Computed values

amorphous InGaZnO4 (cooled at 3 K/ps), O atom (neighbours Ga at 1.85 Å (which has 4 O), In at 2.06 Å (5 O), In at 2.26 Å (5 O); 3.21 Å from the defect) at an O vacancy (charge 0; the missing O was bonded to 3 In and 1 Zn; nearest metals Zn at 1.7 Å, In at 1.8 Å, In at 2.6 Å, In at 3.1 Å and In at 3.3 Å), 1 eV broadening, energy scale calibrated to ZnO's measured peak | LAK with a full core hole on r2SCAN geometries (remark: not checked against measurements; a learned potential made the glass) | O K-edge XANES peak height (absolute cross section, peak 1 of 2): 0.76 Mb | absolute height of the 2nd of 2 peaks in the oxygen K-edge absorption spectrum: 1.05 Mb
amorphous mixed oxide of indium, gallium and zinc in the atomic proportions 1:4:1, O atom (neighbours Ga at 1.90 Å (which has 4 O), Ga at 1.91 Å (5 O), In at 2.18 Å (5 O)), melt-quench model no. 5, without defects, 1 eV smearing, energy calibration from the experimental ZnO peak position | r2SCAN with half a core hole (remark: not checked against measurements; a learned potential made the glass) | O K-edge XANES peak height (absolute cross section, peak 1 of 2): 1.20 Mb | absolute height of the 2nd of 2 peaks in the oxygen K-edge absorption spectrum: 0.73 Mb
a-In-Zn-O (cation ratio In:Zn = 1:1), O atom (neighbours Zn at 2.00 Å (which has 4 O), Zn at 2.06 Å (4 O), In at 2.24 Å (6 O), In at 2.29 Å (6 O)), melt-quench model no. 6, without defects, 1 eV smearing, energy calibration from the experimental ZnO peak position | LAK with a full core hole on r2SCAN geometries (remark: not checked against measurements; a learned potential made the glass) | O K-edge XANES peak height (absolute cross section, peak 1 of 3): 1.34 Mb | absolute height of the 2nd of 3 peaks in the oxygen K-edge absorption spectrum: 0.66 Mb | peak absorption cross section σ_peak at the oxygen K edge (3rd peak out of 3): 0.44 Mb
amorphous In-Ga-Zn oxide (In:Ga:Zn = 5:1:6), O atom (neighbours In at 2.03 Å (which has 5 O), In at 2.08 Å (3 O), In at 2.09 Å (5 O); 2.55 Å from the defect) at an O vacancy (charge 0; the missing O was bonded to 3 In; nearest metals In at 1.5 Å, In at 2.2 Å, In at 2.6 Å, In at 3.5 Å and Zn at 3.5 Å), 1 eV broadening, energy scale calibrated to ZnO's measured peak | LAK with a full core hole on r2SCAN geometries (remark: not checked against measurements; a learned potential made the glass; includes a lasting rearrangement of the glass) | O K-edge XANES peak height (absolute cross section, peak 1 of 4): 0.70 Mb | absolute height of the 2nd of 4 peaks in the oxygen K-edge absorption spectrum: 0.58 Mb | peak absorption cross section σ_peak at the oxygen K edge (3rd peak out of 4): 0.57 Mb | O K-edge absorption cross section at the 4th of 4 peaks: 0.50 Mb